{"formula": "CmTeI", "sg": "Pmmn", "xc": "r²SCAN+rVV10", "m_h* along a [mₑ]": 0.42, "hole effective mass along [010] [mₑ]": 0.73, "hole eff. mass (c direction) [mₑ]": 38}
{"formula": "strontium platinum americium oxide (Sr2PtAmO6)", "sg": "P2_1/c", "xc": "r2SCAN", "mean atoms-in-molecules (AIM) charge on Sr [e]": 1.62, "mean atoms-in-molecules (AIM) charge on Pt [e]": 1.62, "mean atoms-in-molecules (AIM) charge on Am [e]": 2.26, "mean atoms-in-molecules (AIM) charge on O [e]": -1.19}
{"formula": "Au8Ga intermetallic", "sg": "I4/mmm", "xc": "r2SCAN", "unscreened Drude plasma energy [eV]": 7.11, "lowest of the three principal unscreened plasma energies [eV]": 6.92, "plasmonic figure of merit −ε′/ε″ at 633 nm": 2.3, "percentage of solar radiation absorbed by an opaque slab [%]": 22, "visible light transmittance of a 10 nm film [%]": 48, "bandwidth of hyperbolic dispersion [eV]": 0.00}
{"formula": "CaCdO2H2Cl2", "sg": "P3m1", "xc": "r²SCAN+rVV10 shifted to the HSE06 gap", "ordinary refractive index at 589 nm": 1.79, "refractive index at 589 nm for light polarized along c": 1.77}
{"formula": "PN2H", "sg": "P2/c", "xc": "r2SCAN", "splitting of the top two valence bands [eV]": 0.28}
{"formula": "Ba2SbAs", "sg": "Cm", "xc": "r²SCAN+rVV10", "plasma energy ħω_p [eV]": 0.21, "root-mean-square Fermi velocity [×10⁵ m/s]": 2.05, "lowest plasma frequency ω_p [eV]": 0.16, "largest intraband plasma frequency [eV]": 0.27}
{"formula": "francium osmium oxide (Fr4OsO4)", "sg": "I4/m", "xc": "r²SCAN+rVV10", "ΔE to next VB (same spin) [eV]": 0.00}
{"formula": "ScHfCu6 intermetallic", "sg": "Pmm2", "xc": "r2SCAN", "bandwidth of hyperbolic dispersion [eV]": 0.00, "mean interband ε″ (800–2500 nm)": 32}